Calculations on Heusler LiIrGa2 (r²SCAN geometry) with HSE06 yield a ballistic conductance per area (across the (001) plane) of 0.900 ×10¹⁵ S/m², a ballistic conductance per area (across the (110) plane) of 0.881 ×10¹⁵ S/m² and a ballistic conductance per area (across the (111) plane) of 0.892 ×10¹⁵ S/m².
Calculations on LaNiC2 (Amm2) (r²SCAN geometry, a < b < c setting) with HSE06 yield a ballistic conductance per area (across the (001) plane) of 0.270 ×10¹⁵ S/m², a ballistic conductance per area (across the (100) plane) of 0.547 ×10¹⁵ S/m², a ballistic conductance per area (across the (010) plane) of 0.385 ×10¹⁵ S/m², a ballistic conductance per area (across the (110) plane) of 0.481 ×10¹⁵ S/m², a ballistic conductance per area (across the (101) plane) of 0.489 ×10¹⁵ S/m² and a ballistic conductance per area (across the (011) plane) of 0.343 ×10¹⁵ S/m².
Calculations on C40 TaSi2 (r²SCAN geometry) with r2SCAN yield a ballistic conductance per area (across the (0001) plane) of 0.343 ×10¹⁵ S/m², a ballistic conductance per area (across the (10-10) plane) of 0.363 ×10¹⁵ S/m², a ballistic conductance per area (across the (11-20) plane) of 0.379 ×10¹⁵ S/m² and a ballistic conductance per area (across the (10-11) plane) of 0.388 ×10¹⁵ S/m².
Calculations on NbOsTe4 (Pmn21) (r2SCAN structure, axes a < b < c) with LAK (remark: without dispersion, so weakly bound layers or chains may lie too far apart) yield a ballistic conductance per area (across the (111) plane) of 0.192 ×10¹⁵ S/m².
Calculations on LaIr3Ge2 (P6/mmm) (r²SCAN geometry) with LAK yield a ballistic conductance per area (across the (0001) plane) of 0.717 ×10¹⁵ S/m², a ballistic conductance per area (across the (10-10) plane) of 0.248 ×10¹⁵ S/m², a ballistic conductance per area (across the (11-20) plane) of 0.250 ×10¹⁵ S/m² and a ballistic conductance per area (across the (10-11) plane) of 0.603 ×10¹⁵ S/m².
Calculations on Rb2Au3Tl (Pmma) (r²SCAN geometry, a < b < c setting) with HSE06 yield a ballistic conductance per area (across the (001) plane) of 0.0698 ×10¹⁵ S/m², a ballistic conductance per area (across the (100) plane) of 0.0978 ×10¹⁵ S/m², a ballistic conductance per area (across the (010) plane) of 0.0666 ×10¹⁵ S/m², a ballistic conductance per area (across the (110) plane) of 0.0906 ×10¹⁵ S/m², a ballistic conductance per area (across the (101) plane) of 0.0920 ×10¹⁵ S/m² and a ballistic conductance per area (across the (011) plane) of 0.0651 ×10¹⁵ S/m².
Calculations on C14 Laves phase KNa2 (r²SCAN geometry) with LAK (remark: a lower, magnetic state may exist) yield a ballistic conductance per area (across the (0001) plane) of 0.311 ×10¹⁵ S/m², a ballistic conductance per area (across the (10-10) plane) of 0.312 ×10¹⁵ S/m², a ballistic conductance per area (across the (11-20) plane) of 0.313 ×10¹⁵ S/m² and a ballistic conductance per area (across the (10-11) plane) of 0.328 ×10¹⁵ S/m².
With LAK, we obtain for hexagonal YPdAl (r²SCAN geometry) a ballistic conductance per area (across the (0001) plane) of 0.724 ×10¹⁵ S/m², a ballistic conductance per area (across the (10-10) plane) of 0.420 ×10¹⁵ S/m², a ballistic conductance per area (across the (11-20) plane) of 0.424 ×10¹⁵ S/m² and a ballistic conductance per area (across the (10-11) plane) of 0.701 ×10¹⁵ S/m².
With PBEsol, we obtain for YMgZn (P-62m) (r²SCAN geometry) a ballistic conductance per area (across the (0001) plane) of 0.628 ×10¹⁵ S/m², a ballistic conductance per area (across the (10-10) plane) of 0.295 ×10¹⁵ S/m², a ballistic conductance per area (across the (11-20) plane) of 0.297 ×10¹⁵ S/m² and a ballistic conductance per area (across the (10-11) plane) of 0.576 ×10¹⁵ S/m².
Calculations on YSn2 (Cmcm) (r2SCAN structure, axes c < a < b) with r2SCAN yield a ballistic conductance per area (across the (111) plane) of 0.482 ×10¹⁵ S/m².
Calculations on HfNiSi (Pnma) (after r2SCAN structural relaxation, unit cell with b < a < c) with r2SCAN + spin-orbit coupling yield a ballistic conductance per area (across the (001) plane) of 0.0600 ×10¹⁵ S/m², a ballistic conductance per area (across the (100) plane) of 0.0532 ×10¹⁵ S/m², a ballistic conductance per area (across the (010) plane) of 0.0712 ×10¹⁵ S/m², a ballistic conductance per area (across the (110) plane) of 0.0692 ×10¹⁵ S/m², a ballistic conductance per area (across the (101) plane) of 0.0603 ×10¹⁵ S/m² and a ballistic conductance per area (across the (011) plane) of 0.0695 ×10¹⁵ S/m².
With HSE06, we obtain for ScPtIn (P-62m) (r2SCAN structure) a ballistic conductance per area (across the (0001) plane) of 0.636 ×10¹⁵ S/m², a ballistic conductance per area (across the (10-10) plane) of 0.379 ×10¹⁵ S/m², a ballistic conductance per area (across the (11-20) plane) of 0.378 ×10¹⁵ S/m² and a ballistic conductance per area (across the (10-11) plane) of 0.627 ×10¹⁵ S/m².